transition-state theory on rev-vdW-DF2//r2SCAN+rVV10 predicts that the reaction [C4H12NSi]* + Mo(C6H6)2 → [C4H12NSi]Mo(C6H6)* + C6H6 at a full inhibitor layer of bis(dimethylamino)dimethylsilane (bound by SiMe2(NMe2)2 + H* → SiC4H12N* + C2H7N; 1.8 per nm²), less one molecule per cell, on amorphous Al$_2$O$_3$ surface bearing 7.2 OH groups per nm² (in-plane cell area 1.11 nm², pressure of the gas 10 Pa) (remark: not checked against measurements; an unconfirmed saddle; one patch of a glass that a learned potential made; the slab has a lower form; with estimated vibrations) has a log10 of the forward rate constant from the adsorbed state (s⁻¹) at 250 °C of -14.3.
transition-state theory on optB88-vdW//r2SCAN+rVV10 predicts that the reaction [C3H8N]* + HfCp(NMe2)3 → NMe2* + [C3H8N]Hf(C5H5)(NMe2)2* (HfCp(NMe2)3 = (cyclopentadienyl)tris(dimethylamido)hafnium) at a full inhibitor layer of trimethylamine (bound by NMe3 → C3H8N* + ½ H2; 3.4 per nm²) on bare W(110) (1.48 nm² cell, gas at 10 Pa) (remark: not checked against measurements; from a constrained structure, not a true saddle; with estimated vibrations) has a log10 of the forward rate constant from the adsorbed state (s⁻¹) at 250 °C of -23.0.
transition-state theory on HSE06-D3(BJ)//r2SCAN+rVV10 predicts that the reaction MeSH → SMe* + H* (by S-H scission, opening one of the surface's Si-O bonds; MeSH = methanethiol) on amorphous SiO$_2$ surface bearing 4.1 OH groups per nm² (in-plane cell area 1.45 nm², pressure of the gas 10 Pa) (remark: r2SCAN+rVV10 missed its lab check on sticking probabilities; a lower path may exist; one patch of a glass that a learned potential made; the slab has a lower form; with estimated vibrations) has a log10 of the forward rate constant from the adsorbed state (s⁻¹) at 250 °C of -5.0.
transition-state theory on rev-vdW-DF2//r2SCAN+rVV10 gives the reaction Mo(NtBu)2(NMe2)2 → Mo(NtBu)2(NMe2)* + NMe2* (Mo(NtBu)2(NMe2)2 = bis(tert-butylimido)bis(dimethylamido)molybdenum) at a full inhibitor layer of acetic acid (bound by AcOH → C2H3O2* + ½ H2; 5.6 per nm²) on TiN(100) (clean surface) (in-plane cell area 1.78 nm², pressure of the gas 10 Pa) (remark: not checked against measurements; a higher saddle may lie on the way; a surface atom is drawn up, over an unknown barrier; from a constrained structure, not a true saddle; its electronic state is in doubt; the inhibitors move aside, over an unknown barrier; with estimated vibrations) a log10 of the forward rate constant from the adsorbed state (s⁻¹) at 250 °C of -27.1.
transition-state theory on rev-vdW-DF2//r2SCAN+rVV10 predicts that the reaction [C6H6N]* + Ru(tmm)(CO)3 → [C6H6N]Ru(tmm)(CO)2* + CO (Ru(tmm)(CO)3 = tricarbonyl(trimethylenemethane)ruthenium) at a full inhibitor layer of aniline (bound by aniline + OH* → C6H6N* + H2O; 4.2 per nm²), less one molecule per cell, on amorphous HfO2 with 6.7 OH per nm² (1.19 nm² cell, gas at 10 Pa) (remark: not checked against measurements; from a constrained structure, not a true saddle; one patch of a glass that a learned potential made; with estimated vibrations) has a log10 of the forward rate constant from the adsorbed state (s⁻¹) at 250 °C of -9.5.
transition-state theory on rev-vdW-DF2//r2SCAN+rVV10 gives the reaction Hf(NEtMe)4 → Hf(NEtMe)3* + NEtMe* (Hf(NEtMe)4 = tetrakis(ethylmethylamido)hafnium) at a full inhibitor layer of butylphosphonic acid (bound by BuPO3H2 → PC4H10O3* + ½ H2; 5.4 per nm²) on Cu (111), bare (in-plane cell area 1.48 nm², pressure of the gas 10 Pa) (remark: not checked against measurements; a surface atom is drawn up, over an unknown barrier; from a constrained structure, not a true saddle; its electronic state is in doubt; with estimated vibrations) a log10 of the forward rate constant from the adsorbed state (s⁻¹) at 250 °C of -24.0.
transition-state theory on rev-vdW-DF2//r2SCAN+rVV10 predicts that the reaction Mo(CO)6 → Mo(CO)5* + CO at a full inhibitor layer of butanoic acid (bound by nPrCOOH + NH2* → C4H7O2* + NH3; 4.3 per nm²) on a-Si$_3$N$_4$ surface bearing 4.3 NH$_2$ groups and 4.3 NH groups per nm² (in-plane cell area 1.16 nm², pressure of the gas 10 Pa) (remark: not checked against measurements; its edge-sharing tetrahedra may be unusually reactive; one patch of a glass that a learned potential made; the slab has a lower form; with estimated vibrations) has a log10 of the forward rate constant from the adsorbed state (s⁻¹) at 250 °C of -12.8.
transition-state theory on optB88-vdW//r2SCAN+rVV10 gives the reaction Mo(CO)6 → Mo(CO)5* + CO* at a full inhibitor layer of benzenethiol (bound by PhSH → C6H5* + S* + ½ H2; 2.0 per nm²) on bare Mo(110) (1.54 nm² cell, gas at 10 Pa) (remark: not checked against measurements; with estimated vibrations) a log10 of the forward rate constant from the adsorbed state (s⁻¹) at 250 °C of 4.1.
transition-state theory on optB88-vdW//r2SCAN+rVV10 predicts that the reaction O-H* + Ti(NMe2)4 → O-Ti(NMe2)3* + HNMe2 (Ti(NMe2)4 = tetrakis(dimethylamido)titanium) at a full inhibitor layer of (dimethylamino)trimethylsilane (bound by SiMe3(NMe2) + H* → SiC3H9* + C2H7N; 3.4 per nm²), less one molecule per cell, on amorphous TiO2 with 4.1 OH per nm² (1.46 nm² cell, gas at 10 Pa) (remark: not checked against measurements; one patch of a glass that a learned potential made; with estimated vibrations) has a log10 of the forward rate constant from the adsorbed state (s⁻¹) at 250 °C of 11.5, a log10(k$_{rev}$/s⁻¹) at 250 °C of 9.1 and a decadic logarithm of the reaction probability per incident molecule at 250 °C of 0.0.
transition-state theory on optB88-vdW//r2SCAN+rVV10 gives the reaction Hf(NEtMe)4 → C12H31HfN4* + H* (by C-H scission; Hf(NEtMe)4 = tetrakis(ethylmethylamido)hafnium) at a full inhibitor layer of butylphosphonic acid (bound by BuPO3H2 → PC4H10O3* + ½ H2; 5.7 per nm²) on bare Ru(0001) (1.57 nm² cell, gas at 10 Pa) (remark: not checked against measurements; a structure isn't fully relaxed; a surface atom is drawn up, over an unknown barrier; from a constrained structure, not a true saddle; its electronic state is in doubt; the inhibitors move aside, over an unknown barrier; the reference layer relaxed to a lower form; with estimated vibrations) a log10 of the forward rate constant from the adsorbed state (s⁻¹) at 250 °C of -72.9.
transition-state theory on HSE06-D3(BJ)//r2SCAN+rVV10 predicts that the reaction PH2(tBu) → PH2* + tBu* (PH2(tBu) = (tert-butyl)phosphine) on unpassivated, adsorbate-free p(2x2) Si$_{0.5}$Ge$_{0.5}$(100) with buckled surface dimers (in-plane cell area 1.22 nm², pressure of the gas 10 Pa) (remark: r2SCAN+rVV10 missed its lab check on sticking probabilities; a lower path may exist; one random arrangement of the alloy; with estimated vibrations) has a log10 of the forward rate constant from the adsorbed state (s⁻¹) at 250 °C of -15.0.
transition-state theory on rev-vdW-DF2//r2SCAN+rVV10 predicts that the reaction Hf(NMe2)4 → Hf(NMe2)3* + NMe2* (Hf(NMe2)4 = tetrakis(dimethylamido)hafnium) at a full inhibitor layer of 3-hexyne (bound by hexyne → C6H9* + ½ H2; 3.0 per nm²), less one molecule per cell, on Pt (111), bare (in-plane cell area 1.67 nm², pressure of the gas 10 Pa) (remark: not checked against measurements; an unconfirmed saddle; with estimated vibrations) has a log10 of the forward rate constant from the adsorbed state (s⁻¹) at 250 °C of -10.0.